At the DD-RSH-CAM level, substitutional copper on the yttrium site in orthorhombic YF3 (remark: this charge state isn't settled) shows a distance between Cu and its nearest neighbor F in the -1 charge state of 1.92 Å, a Cu dopant offset from the lattice site at q = -1 of 0.80 Å, a distance between Cu and its nearest neighbor F in the -2 charge state of 2.32 Å, a Cu dopant offset from the lattice site at q = -2 of 0.26 Å, a distance between Cu and its nearest neighbor F in the -4 charge state of 2.17 Å and a Cu dopant offset from the lattice site at q = -4 of 1.14 Å. According to DD-RSH-CAM, substitutional copper on the aluminum site in alpha-AlF3 (remark: this charge state isn't settled) has a distance between Cu and its nearest neighbor F in the +2 charge state of 1.74 Å, a Cu dopant offset from the lattice site at q = +2 of 0.34 Å, a distance between Cu and its nearest neighbor F in the +1 charge state of 1.74 Å, a Cu dopant offset from the lattice site at q = +1 of 0.23 Å, a distance between Cu and its nearest neighbor F in the 0 charge state of 1.83 Å and a Cu dopant offset from the lattice site at q = 0 of 0.00 Å.